HISS + transition-state theory with r2SCAN prefactors gives O vacancy in a-InGaZnO4 (quench rate 3 K/ps) (168-atom model no. 8) (remark: a learned potential made the glass; not checked against measurements; corrected for the glass's own relaxation) an activation energy of the defect's diffusivity at charge +2, 100 to 400 °C of 1.71 eV and a log10 D_0 (cm²/s), q = +2, 100–400 °C of -0.3.